compound & space group & theory & average interband ε₂ between 800 and 2500 nm \\
\hline
La3PSe2 & #164 & r2SCAN+rVV10 & 0.58 \\
Ba2Zn4GeSi3 & #115 & r2SCAN meta-GGA & 18 \\
Sc6IrGe2 & #189 & r2SCAN meta-GGA & 32 \\
Hf3TaGa2 & #42 & r2SCAN meta-GGA & 29 \\
ZrAuGe & #62 & r2SCAN meta-GGA & 27 \\
BaGa4 & #139 & r2SCAN meta-GGA & 29 \\
Tb4HfAl15 & #166 & r2SCAN meta-GGA & 45 \\
Pd5Au2Sn & #139 & r2SCAN meta-GGA & 67 \\
Zr6WGa2 & #189 & r2SCAN meta-GGA & 54 \\
Hf3Rh4Cu & #47 & r2SCAN meta-GGA & 24 \\
bcc mercury & - & r2SCAN meta-GGA & 1.3 \\
Ba2MgAu4Sb3 & P-4m2 & r2SCAN+rVV10 & 22 \\